First-principles data

| compound | space group | system | functional | calculated direct band gap [eV] |
|---|---|---|---|---|
| LaY2LuO6 | P3m1 | +4.5% uniaxial strain along [0001] | HSE06@PBE | 5.968 |